Computed values

Task: estimate the GGA-PBEsol result for Ta_Co in Heusler TiCo2Al (substitution level 1/16).
Answer: substitution energy 2.72 eV

Task: estimate the r²SCAN result for a (110) thin film of PtPdCu2 (thickness of about 8 Å, with substitution of the outermost Cu by Ag).
Answer: density of states within about 0.2 eV of the Fermi level 0.963 states/eV per atom

Task: estimate the r²SCAN result for a (11-20)-oriented SrAl surface (R-3m) (6.7 Å thick film).
Answer: surface energy 0.70 J/m²

Q: What does HSE give for Nb substituting for Hf in MnHfF6 (R-3) (1 in 4) (remark: doubtful)?
A: The calculated widest gap near the Fermi level is 2.334 eV.